Computed values

crystal, space group, case, method, result
NaLaGe2O6, I-42m, -, MACE-MPA-0 (machine-learned potential), frequency of the lowest Γ-point optical mode (negative values denote imaginary frequencies) -82.12 1/cm
K3Mo2O7Br, P63/mmc, -, PBEsol, frequency of the lowest Γ-point optical mode (negative values denote imaginary frequencies) 28.49 1/cm; ε∞ (isotropic average) 3.047; zero-frequency electronic refractive index (directional average) 1.746; signed birefringence (nε − nω) 0.040
LiO3Cl, P2_1/m, -, MACE-MPA-0 (machine-learned potential), frequency of the lowest Γ-point optical mode (negative values denote imaginary frequencies) 28.10 1/cm
1T-NbSe2, -, "-3% equibiaxial strain in (0001), other strain components zero", PBE+D3(BJ), frequency of the lowest Γ-point optical mode (negative values denote imaginary frequencies) 154.0 1/cm
Y2InN3, P-3m1, -, PBE, frequency of the lowest Γ-point optical mode (negative values denote imaginary frequencies) 90.44 1/cm; ε∞ (isotropic average) 9.094; zero-frequency electronic refractive index (directional average) 3.016
LaOCl, P4/nmm, -, PBEsol, frequency of the lowest Γ-point optical mode (negative values denote imaginary frequencies) 115.5 1/cm; ε∞ (isotropic average) 4.472; zero-frequency electronic refractive index (directional average) 2.115; signed birefringence (nε − nω) -0.050
Ga3AlN4, P3m1, -1.5% uniaxial strain along [0001], PBE, frequency of the lowest Γ-point optical mode (negative values denote imaginary frequencies) 109.4 1/cm; ε∞ (isotropic average) 5.494; zero-frequency electronic refractive index (directional average) 2.344; signed birefringence (nε − nω) 0.021
Cu3Au-type PtCu3, -, -, PBEsol, frequency of the lowest Γ-point optical mode (negative values denote imaginary frequencies) 143.9 1/cm
PdMg2Zn, P4/mmm, -, MACE-MPA-0 (machine-learned potential), frequency of the lowest Γ-point optical mode (negative values denote imaginary frequencies) 40.52 1/cm
Ag2S, Cmcm, "-1.5% equibiaxial strain in (001), other strain components zero", PBEsol, frequency of the lowest Γ-point optical mode (negative values denote imaginary frequencies) 34.72 1/cm
CaPd2P2, I4/mmm, (001) plane strained biaxially by +3%, PET-OMat-S (machine-learned potential), frequency of the lowest Γ-point optical mode (negative values denote imaginary frequencies) 62.24 1/cm
InCu3O2, Cmce, -, SevenNet-0 (machine-learned potential), frequency of the lowest Γ-point optical mode (negative values denote imaginary frequencies) -44.65 1/cm